When As2O3 [P21] is calculated with r2SCAN+rVV10, the theoretical density is 4.12 g/cm³, the signed distance to the hull of all other phases (positive above) is 11 meV atom⁻¹ and the E_coh per atom is 4.22 eV atom⁻¹. When As2O3 (arsenolite, Fd-3m) is measured, the density is 3.87 g/cm³ (298 K, X-ray density). When As2O3 (phase not stated) is measured, the cohesive energy is 4.16 eV per atom (heats of formation).
When LaNiSn3 [I4mm, No. 107] is calculated with r2SCAN+rVV10, the theoretical density is 7.73 g/cm³, the signed distance to the hull of all other phases (positive above) is 58 meV atom⁻¹, the E_coh per atom is 4.43 eV atom⁻¹ and the Fermi-level density of states is 0.26 per eV per atom.